Calculated properties

B19 AuTi (100) [Pmma], 4.6 Å slab; HSE12s (remark: doubtful: the cells may be in different spin or electronic states, so their differences needn't come from the stated change); work function: 4.1 eV
PdNbGe [P-62m], neutral Nb antisite on the Pd site, periodic cell with 27 atoms; PBEsol; density of states within about 0.4 eV of the Fermi level: 0.632 states/eV per atom
Rh2Si [Pnma]; SCAN+rVV10 (remark: doubtful: it includes the strain energy of another functional's geometry); energy of formation: -0.8 eV per atom
USb2 [P4/nmm], Bi replacing Sb (8-fold site), 1/16 substitution; PBEsol; lattice constant a: 4.267 Å; lattice constant c: 8.524 Å; mean distance from the doped site to its 8 nearest neighbours: 3.142 Å; change in volume per atom: 0.790 %
Mo3S2Se4 [Cm]; GFN1-xTB (tight binding) (remark: doubtful: it relaxed to a cell whose proportions differ from the given one's by over 8%); volume: 19 Å³ per atom
YScO4 [Cm]; PBEsol; volume: 12 Å³ per atom
Pt2B [P63/mmc], In substituting for Pt, 1 in 16; r2SCAN+SOC; density of states within about 0.4 eV of the Fermi level: 0.389 states/eV per atom
ZnCu6 (10-11) [R-3], 8.5 Å slab; vdW-DF3-opt2 (remark: doubtful: it includes the strain energy of another functional's geometry); surface energy: 1.9 J/m²
ordered Hf0.2Zr0.8Se2 [C2/m], neutral Se self-interstitial, 30-atom cell, chemical potentials of the pure elements; optB88-vdW (remark: doubtful: it includes the strain energy of another functional's geometry); defect formation energy: 1.6 eV
AlIr2NbSr [I-4m2], neutral Ir self-interstitial, periodic cell with 25 atoms; PBEsol; density of states within about 0.4 eV of the Fermi level: 0.663 states/eV per atom
D022 Al3Nb, W replacing Al (site 2 of 2), 1/27 substitution; r2SCAN+rVV10; substitution energy: 2.8 eV
Al2AgMgSr (010) [Imm2], 4.5 Å slab; r2SCAN; mean distance to the nearest neighbour: 2.767 Å; distance between the film's outermost nuclei: 3.916 Å; shortest distance between two atoms: 2.579 Å
haydeeite (MgH6Cu3O6Cl2), neutral Cl self-interstitial, periodic cell with 36 atoms; HISS; calculated gap between filled and empty levels: 0.000 eV; net spin moment of the cell: 5 μB; largest spin moment on one atom: 0.749 μB
Al3Ru4Ti [I4/mmm], neutral Al vacancy (site 2 of 2), 32-atom cell, chemical potentials of the pure elements; PBEsol; defect formation energy: 4.5 eV
chalcopyrite CuBSe2, I replacing Se, 1/16 substitution; r2SCAN; calculated widest gap near the Fermi level: 0.709 eV; calculated gap between filled and empty levels: 0.709 eV
SnSTe [C2], neutral H interstitial, periodic cell with 24 atoms; r2SCAN+SOC; density of states within about 0.4 eV of the Fermi level: 0.213 states/eV per atom
SnIr2Sc3 [P4/mmm]; r2SCAN; density of states within about 0.4 eV of the Fermi level: 0.413 states/eV per atom
SnSr2O4 [Fddd]; mBEEF; energy of formation: -2.6 eV per atom
Hf4CuZn [P4/mmm]; MACE-MPA-0 (machine-learned potential); shear modulus (Hill average): 55.24 GPa; Young's modulus (Hill average): 143.2 GPa; elastic constant C11: 187.6 GPa; elastic constant C12: 60.71 GPa; elastic constant C13: 101.9 GPa; elastic constant C33: 147.5 GPa
CuPd3 (0001) [P63/mmc], 6.7 Å slab; BEEF-vdW (remark: doubtful); density of states within about 0.2 eV of the Fermi level: 1.530 states/eV per atom
HfMgAs2 (11-20) [R3m], 5.7 Å slab; r2SCAN+SOC; ionization potential: 4.6 eV
RuLaGe3 (100) [I4mm], 8.8 Å slab; HSE06; density of states within about 0.2 eV of the Fermi level: 0.373 states/eV per atom
Zn6CdMgS8 [P-42m], neutral Zn vacancy (site 3 of 3), periodic cell with 32 atoms; HSE06; calculated widest gap near the Fermi level: 3.135 eV; calculated gap between filled and empty levels: 0.000 eV
Al15AgNi2Co3 [Cm]; PBEsol; density of states within about 0.4 eV of the Fermi level: 0.467 states/eV per atom; spin polarisation near the Fermi level: -9.98 %; largest spin moment on one atom: 0.518 μB; energy of mixing from CoNiAl5 and CoAgAl5 in the R3m structure: 11.13 meV/atom
Ta3GeN [Cmcm], Bi replacing Ge, 1/6 substitution; PBEsol; substitution energy: 2.9 eV
Cd6S4SeTe [P1], In replacing Cd (next to 2 S, 1 Se and 1 Te), 1/12 substitution; HSE06; calculated widest gap near the Fermi level: 0.880 eV; calculated gap between filled and empty levels: 0.000 eV
Mg7ZnO8 [Cm], neutral O vacancy (site 7 of 8), 32-atom cell, from the pure elements; LDA (remark: doubtful: it includes the strain energy of another functional's geometry); defect formation energy: 6.8 eV
Nb, substitutional Al, 1/32 substitution; r2SCAN; substitution energy: -0.9 eV
AlAgS2 [P3m1], Co replacing Ag, Co doping level: 25%; HSE06; calculated widest gap near the Fermi level: 1.736 eV; calculated gap between filled and empty levels: 1.736 eV; net spin moment of the cell: 2 μB; largest spin moment on one atom: 1.906 μB [experimental value: undoped AlAgS2 (chalcopyrite, I-42d): band gap = 3.13 eV]
CuTeSe [P213], P replacing Se, P doping level: 12.5%; PBEsol; density of states within about 0.4 eV of the Fermi level: 0.607 states/eV per atom
MgAgP [F-43m], (110) surface, 8.6 Å film; HSE12s; electron affinity: 3.6 eV
Al2PdMn (110) [P4/mmm], 8.0 Å slab; TM; work function: 4.8 eV